Simulation summary

compound; space group; theory; c33 [GPa]; c44 [GPa]; Poisson's ratio (Voigt–Reuss–Hill average); longitudinal wave velocity of the polycrystalline aggregate [km s⁻¹]; shear sound speed (polycrystalline) [km s⁻¹]; Debye temperature from elastic constants [K]
TaTi2AlB8; P6/mmm; PBEsol; 434.7; 135.0; 0.195; 8.956; 5.514; 884.8